First-principles data

We ran PBEsol on HSE06 geometries on the Y-Ge pair (Y_La–Ge_La) in hexagonal lanthanum sesquioxide (charge 0, spin 1/2, about Cs symmetry, nucleus: La with 7 O at 2.37 to 2.83 Å, 3.87 Å from the atom with the most spin, mean of 2 alike) (remark: this charge is never the stable one; the isotropic part lacks core polarization) and found that its isotropic part of the ¹³⁹La hyperfine tensor is 9.97 MHz and its anisotropic ¹³⁹La hyperfine coupling constant b (A∥ = a + 2b) is 1.38 MHz.